{"compound": "RuNiGeSi (100)", "space_group": "P21, #4", "system": "d_slab = 4.6 Å", "method": "r²SCAN", "surface formation energy [J/m^2]": 1.98}
{"compound": "FeCo2Pt5Ni2", "space_group": "P2/m", "system": "(110) surface, 6.9 Å film", "method": "PET-OMat-S (machine-learned potential)", "surface formation energy [J/m^2]": 2.14}
{"compound": "fluorite-type PtSn2 (311)", "system": "d_slab = 3.9 Å", "method": "PET-OMAD-S (machine-learned potential)", "surface formation energy [J/m^2]": 0.97}
{"compound": "NpS2", "space_group": "P4/nmm", "system": "(001) surface, 7.5 Å film", "method": "PBEsol", "surface formation energy [J/m^2]": 0.61}
{"compound": "TaMo2 (110)", "space_group": "P4/mmm, #123", "system": "d_slab = 4.5 Å", "method": "HISS", "remark": "doubtful: it includes the strain energy of another functional's geometry", "surface formation energy [J/m^2]": 3.35}
{"compound": "Zr2Co3Al (10-10)", "space_group": "P63/mmc, #194", "system": "d_slab = 8.7 Å", "method": "r²SCAN", "surface formation energy [J/m^2]": 2.47}
{"compound": "Sc3RhNi2Sn3 (10-10)", "space_group": "P-62m, #189", "system": "d_slab = 12.6 Å", "method": "BEEF-vdW", "remark": "doubtful: it includes the strain energy of another functional's geometry", "surface formation energy [J/m^2]": 1.43}
{"compound": "MgScCu2 (110)", "space_group": "Fm-3m, #225", "system": "d_slab = 6.7 Å", "method": "r2SCAN+D3(BJ)", "surface formation energy [J/m^2]": 1.64}
{"compound": "BaScAs (101)", "space_group": "P4/nmm, #129", "system": "d_slab = 15.9 Å", "method": "PBEsol", "surface formation energy [J/m^2]": 0.89}
{"compound": "WCr2 (10-10)", "space_group": "P63/mmc, #194", "system": "d_slab = 4.1 Å", "method": "r2SCAN+rVV10", "surface formation energy [J/m^2]": 3.91}
{"compound": "Au3SbBi2 (100)", "space_group": "Cmcm, #63", "system": "d_slab = 20.4 Å", "method": "HSE06", "remark": "doubtful: it includes the strain energy of another functional's geometry", "surface formation energy [J/m^2]": 0.54}
{"compound": "YAg2In (110)", "space_group": "Fm-3m, #225", "system": "d_slab = 4.9 Å", "method": "MS-PBEl", "remark": "doubtful: it includes the strain energy of another functional's geometry", "surface formation energy [J/m^2]": 0.96}